First-principles data

With hybrid DFT (HSE06), we obtain for CaPtNiSi<sub>2</sub> (I-4m2, No. 119) a density of states within about 0.2 eV of the Fermi energy of 0.412 states/eV per atom.